Crystal, Space group, Case, Method, Remark, Result
gaseous Zr(OMe)2, -, name: dimethoxozirconium, ωB97M-V//ωB97X-D3(BJ), not checked against measurements; a ground state's spin is unsure; spin-contaminated, vertical ionization potential 5.98 eV; adiabatic ionization potential 5.78 eV; vertical EA 0.31 eV; adiabatic electron affinity EA_ad 0.63 eV
amorphous Ga-Zn oxide (Ga:Zn = 1:5), -, "Zn atom (bonded to 5 O; 3.25 Å from the defect) at interstitial H (charge +1; as a hydroxyl; nearest metals Zn at 2.4 Å, Zn at 2.4 Å, Zn at 2.6 Å, Zn at 2.8 Å and Zn at 2.8 Å)", r2SCAN, such values missed their lab check; a learned potential made the glass; includes a lasting rearrangement of the glass, ⁶⁷Zn NMR quadrupolar coupling parameter C_Q -17.2 MHz; EFG asymmetry parameter η 0.80
one N atom replacing one O atom in a-Ga2O3, -, "at an O site originally bonded to Ga at 1.83 Å, Ga at 1.91 Å, Ga at 1.92 Å", HSE06 (relaxed in HSE06), "a learned potential made the glass; not checked against measurements, and a related check on crystals missed; one site in one model", "ΔE for filling V_O with ½N2 (q = 0 → -1, EF = E_CBM, negative if favorable) -1.12 eV; ΔE for filling V_O with ½N2 (q = +2 → -1, EF = E_CBM, negative if favorable) -2.53 eV"
cassiterite (tin dioxide), -, carbon replacing tin, DD-RSH-CAM, this charge state isn't settled, "nearest-neighbour C–O distance, charge state +2 1.26 Å; carbon displacement from the lattice site in the +2 charge state 1.24 Å"
bare Si(001)-2×1 surface with one Ge atom occupying the closest equivalent top-layer position that has no bond to the site, -, "reaction BH3(g) → BH2* + H* (dissociative adsorption) at the two atoms of one dimer (bare Si and bare Si), 2.36 nm² cell", r2SCAN+rVV10, -, transition-state interatomic distance of the B–Si bond made in the reaction 1.97 Å; transition-state interatomic distance of the H–Si bond made in the reaction 1.52 Å; TS bond length of the B–H bond that is cleaved 1.94 Å; lower limit of the transition-state imaginary frequency 279 cm⁻¹
gaseous Zr(SH)4, -, -, PBE0-D3(BJ), -, μ 0.00 D; highest occupied molecular orbital (HOMO) energy -7.90 eV; calculated HOMO-LUMO energy gap 5.44 eV; ZPE 90.7 kJ/mol; S⦵(298 K) 437 J/(mol K); harmonic frequency of the strongest IR band 357 cm⁻¹
2H-MoSe2 (P63/mmc) with Ta on 4.17% of the Mo sites (6.7×10²⁰ cm⁻³), -, "bulk layered crystal, periodic array of neutral dopants, at the undoped r2SCAN+rVV10 lattice, no spin-orbit coupling", HSE06 on r2SCAN+rVV10 geometries, not checked against measurements, "VBM shift upon doping, with host-core alignment 0.099 eV; unfolded weight at the valence band edge Ev 96 %; proportion of the VBM wavefunction residing on Ta 2.5 %; ΔEC on doping (host-core aligned) 0.038 eV; Bloch character retained by the conduction band edge 98 %; Ta contribution to the conduction band minimum 0.4 %"
wurtzite GaN, P63mc, "Li on Ga's site, charge -2, no free-carrier scattering, 1e20 defects/cm³, averaged over directions", HSE06 (partly with r2SCAN force constants) + T-matrix and Boltzmann transport, the same calculation in r2SCAN missed its lab check on dopants that give free carriers; the defect's scattering is probably a little low, reduction in lattice thermal conductivity at 300 K 43 %; increase in thermal resistivity at 300 K 3.2 m K/kW